DFT results

1. 4H-silicon carbide, Au interstitial (Au(i)), 4H polytype, charge 0, spin 1/2, about C1 symmetry, nucleus: Au with 3 C at 1.98 to 2.41 Å and 4 Si at 2.15 to 2.58 Å, part of the defect, 2.15 Å from the atom with the most spin: HSE06 (remark: this charge is never the stable one) net spin on the atom (in its Voronoi cell) 0.005 electrons, net p spin on the atom (in its PAW sphere) 0.006 electrons
2. monoclinic hafnium oxide (space group No. 14), vacancy–Nb complex (VO–NbHf), charge +2, spin 1/2, on the O site with 3 Hf at a mean 2.08 Å, about C1 symmetry, nucleus: Hf with 6 O at 2.02 to 2.21 Å, 3.47 Å from the atom with the most spin: r2SCAN on HSE06 geometries net spin on the atom (in its Voronoi cell) 0.125 electrons